Calculations on O interstitial at the B-type CoSi₂(111)/Si(111) interface (1.95×10¹⁴ cm⁻²) with HSE06 (remark: the contact is strongly strained; an idealized interface; the same calculation in r2SCAN failed its lab check) yield an interstitial energy in the silicon interior with respect to the main interface site of -0.02 eV, an energy difference, interfacial interstitial minus principal interface site of 0.00 eV and a ΔE (interstitial in CoSi₂ interior minus main interface site) of 0.97 eV.
Calculations on the c-BN(001)–ZrB₂ interface with r2SCAN with HSE06 band edges (remark: this method failed its lab check) yield a Schottky barrier Φn of 3.25 eV and a Schottky barrier Φp of 2.54 eV.